r2SCAN+rVV10 run on (001)-oriented BaTiO3/BaSnO3 perovskite superlattice, 2 and 2 cation planes in turn, stress-free, space group Amm2 (remark: not checked against measurements) finished: largest O displacement magnitude u_max from ideal positions = 0.12 angstrom